{"compound": "AcLa2Po3", "space_group": "No. 71", "method": "r²SCAN", "E_p,mid/E_p,max of the three principal plasma energies": 0.96, "flat-surface solar absorptance [%]": 55, "visible light transmittance of a film 10 nm thick [%]": 79, "−ε_1/ε_2 at 633 nm": 0.05, "reflectivity at 633 nm [%]": 25, "polarised reflectance contrast ΔR at 633 nm [points]": 4}